First-principles data

| compound | space group | method | result |
|---|---|---|---|
| ScPb3S4 | Pm-3m | DFT (LDA) | incompressibility 71 GPa |
| KBi2 | Fd-3m | DFT (LDA) | V/N 33.3 A^3/atom |